First-principles data

compound, case, method, remark, result
1T-PtSe2-monolayer-supported W6 cluster, most stable isomer not lying flat on the surface, r2SCAN+rVV10, -, "shortest W-W bond length in the cluster 2.45 Å; distance to the nearest surface Se atom 2.44 Å; net Bader charge of the cluster 1.95 e; net Hirshfeld spin moment of the cluster 0.3 μ_B; E_adh (vs. isolated cluster at its as-adsorbed geometry, positive if bound) 8.30 eV"
a 5-atom W cluster on bare β-Si3N4(0001), lowest heaped or upright form, r2SCAN+rVV10, "an atom lies within the surface; the surface is metastable, as it has a lower form", "shortest W-W bond length in the cluster 2.43 Å; distance to the nearest surface N atom 2.17 Å; net Bader charge of the cluster 2.68 e; net Hirshfeld spin moment of the cluster 0.1 μ_B; E_adh (vs. isolated cluster at its as-adsorbed geometry, positive if bound) 15.40 eV"
a 3-atom W cluster on bare InP(110), "lowest form found, including any reaction with the surface", r2SCAN+rVV10, "may include a change of the surface itself; an atom lies within the surface; it reacts with the surface, and a lower structure may well be missing", "shortest W-W bond length in the cluster 3.01 Å; distance to the nearest surface P atom 2.29 Å; net Bader charge of the cluster 1.91 e; net Hirshfeld spin moment of the cluster 0.0 μ_B; E_adh (vs. isolated cluster at its as-adsorbed geometry, positive if bound) 14.92 eV"
W5 cluster on Ru(0001), energetically best arrangement flat on the substrate, r2SCAN+rVV10, -, "shortest W-W bond length in the cluster 2.44 Å; distance to the nearest surface Ru atom 2.40 Å; net Bader charge of the cluster 1.51 e; net Hirshfeld spin moment of the cluster 0.0 μ_B; E_adh (vs. isolated cluster at its as-adsorbed geometry, positive if bound) 20.43 eV"
2-atom tungsten cluster supported on bare β-Mo2N(001), energetically best arrangement flat on the substrate, DFT (PBEsol), -, "shortest W-W bond length in the cluster 2.47 Å; distance to the nearest surface N atom 1.95 Å; net Bader charge of the cluster 0.11 e; net Hirshfeld spin moment of the cluster 0.5 μ_B; E_adh (vs. isolated cluster at its as-adsorbed geometry, positive if bound) 9.25 eV"
"6-atom W cluster on CH3-terminated Si(111), with one CH3 per top-layer Si atom", most stable isomer not lying flat on the surface, r2SCAN+rVV10, -, "shortest W-W bond length in the cluster 2.40 Å; distance to the nearest surface H atom 2.10 Å; net Bader charge of the cluster 0.43 e; net Hirshfeld spin moment of the cluster 1.5 μ_B; E_adh (vs. isolated cluster at its as-adsorbed geometry, positive if bound) 1.72 eV"
W3 cluster on Cu(100), most stable isomer not lying flat on the surface, r2SCAN+rVV10, -, "shortest W-W bond length in the cluster 2.33 Å; distance to the nearest surface Cu atom 2.54 Å; net Bader charge of the cluster 0.65 e; net Hirshfeld spin moment of the cluster 0.5 μ_B; E_adh (vs. isolated cluster at its as-adsorbed geometry, positive if bound) 6.92 eV"
cluster of 4 W atoms on the bare (010) surface of α-MoO3, most stable isomer not lying flat on the surface, r2SCAN+rVV10, an atom lies within the surface, "shortest W-W bond length in the cluster 2.51 Å; distance to the nearest surface O atom 1.83 Å; net Bader charge of the cluster 5.73 e; net Hirshfeld spin moment of the cluster 0.2 μ_B; E_adh (vs. isolated cluster at its as-adsorbed geometry, positive if bound) 17.14 eV"
W_2/ML-MoTe2 (ML = monolayer), most stable isomer not lying flat on the surface, r2SCAN+rVV10, -, "shortest W-W bond length in the cluster 2.19 Å; distance to the nearest surface Te atom 2.73 Å; net Bader charge of the cluster 0.26 e; net Hirshfeld spin moment of the cluster 1.0 μ_B; E_adh (vs. isolated cluster at its as-adsorbed geometry, positive if bound) 1.96 eV"
W_6/NH-TiN(111) (full NH layer on the next N sites), most stable isomer not lying flat on the surface, r2SCAN+rVV10, an idealized termination, "shortest W-W bond length in the cluster 2.37 Å; distance to the nearest surface N atom 2.05 Å; net Bader charge of the cluster 2.34 e; net Hirshfeld spin moment of the cluster 1.1 μ_B; E_adh (vs. isolated cluster at its as-adsorbed geometry, positive if bound) 8.32 eV"
a 3-atom W cluster on bare AlN(10-10), lowest heaped or upright form, r2SCAN+rVV10, -, "shortest W-W bond length in the cluster 2.27 Å; distance to the nearest surface N atom 2.20 Å; net Bader charge of the cluster -0.17 e; net Hirshfeld spin moment of the cluster 0.0 μ_B; E_adh (vs. isolated cluster at its as-adsorbed geometry, positive if bound) 6.26 eV"
W_6 supported on α-cristobalite SiO2(101) with Si-CH3 groups at a coverage of 4.9 nm⁻², most stable isomer not lying flat on the surface, r2SCAN+rVV10, -, "shortest W-W bond length in the cluster 2.40 Å; distance to the nearest surface H atom 2.18 Å; net Bader charge of the cluster 0.19 e; net Hirshfeld spin moment of the cluster 1.9 μ_B; E_adh (vs. isolated cluster at its as-adsorbed geometry, positive if bound) 1.80 eV"
W_3 on Ge(100)-(2×1) fully terminated by H at one H per dimer atom, "most stable structure found, including reactions with the surface", r2SCAN+rVV10, "may include a change of the surface itself; it reacts with the surface, and a lower structure may well be missing", "shortest W-W bond length in the cluster 2.45 Å; distance to the nearest surface H atom 1.70 Å; net Bader charge of the cluster 2.58 e; net Hirshfeld spin moment of the cluster 0.0 μ_B; E_adh (vs. isolated cluster at its as-adsorbed geometry, positive if bound) 10.77 eV"
"W ad-cluster of 5 atoms on a freestanding MoS2 sheet one layer thick, lacking one in 16 of its top S atoms", most stable isomer not lying flat on the surface, r2SCAN+rVV10, -, "shortest W-W bond length in the cluster 2.29 Å; distance to the nearest surface S atom 2.32 Å; net Bader charge of the cluster 1.48 e; net Hirshfeld spin moment of the cluster 0.0 μ_B; E_adh (vs. isolated cluster at its as-adsorbed geometry, positive if bound) 8.70 eV"
supported W_6 cluster on the θ-TaN(0001) surface with a complete NH layer in the next N positions, most stable isomer not lying flat on the surface, DFT (PBEsol), an idealized termination, "shortest W-W bond length in the cluster 2.33 Å; distance to the nearest surface N atom 2.08 Å; net Bader charge of the cluster 2.09 e; net Hirshfeld spin moment of the cluster 0.0 μ_B; E_adh (vs. isolated cluster at its as-adsorbed geometry, positive if bound) 7.83 eV"
W4 cluster adsorbed on clean ZrN(100), most stable isomer not lying flat on the surface, r2SCAN+rVV10, -, "shortest W-W bond length in the cluster 2.37 Å; distance to the nearest surface N atom 2.09 Å; net Bader charge of the cluster -0.99 e; net Hirshfeld spin moment of the cluster 2.0 μ_B; E_adh (vs. isolated cluster at its as-adsorbed geometry, positive if bound) 9.21 eV"